{"formula": "V₂TaMoS₈", "sg": "No. 187", "case": "+2.25% equibiaxial strain in (0001), other strain components zero", "xc": "GGA-PBEsol", "density of states N(E) averaged over approximately E_F ± 0.4 eV [states/eV per atom]": 0.415, "electron spin polarization in an energy window around E_F [%]": -19.58, "highest spin moment of any atom [μ_B]": 0.994}
{"formula": "Sr₂Y₂CP₂", "sg": "No. 187", "xc": "PET-MAD-S 1.6 (machine-learned potential)", "K_0 [GPa]": 55}
{"formula": "Al₂CS", "sg": "No. 160", "case": "(0001) in-plane biaxial strain of -1.2%", "xc": "GGA-PBE", "remark": "without LO-TO splitting", "highest optical phonon frequency at Γ [cm^-1]": 721}
{"formula": "LuPd₄P₂", "sg": "No. 136", "xc": "GGA-PBEsol", "single-crystal elastic constant C33 [GPa]": 191.1, "single-crystal elastic constant C44 [GPa]": 67.88, "VRH Poisson's ratio": 0.416, "polycrystalline longitudinal elastic wave velocity v_l [km/s]": 4.508, "v_t (polycrystal) [km/s]": 1.709, "θ_D^el [K]": 232.0}